Calculated properties

DFT-PBE predicts that Nb4CN3 (space group Pmm2) (+1.12% shear, axes [100] and [001]) has a density of states within about 0.4 eV of the Fermi level of 0.322 states/eV per atom, an energy relative to the unstrained cell of 0.886 meV/atom and a shear stress of 2.242 GPa.